{"formula": "KRb3Ag4Se4", "sg": "I4mm", "case": "+3.6% [001]/[110] shear strain", "xc": "MACE-MPA-0 (machine-learned potential)", "ΔE vs. the undeformed cell [meV atom⁻¹]": 1.026, "τ_shear [GPa]": 0.326}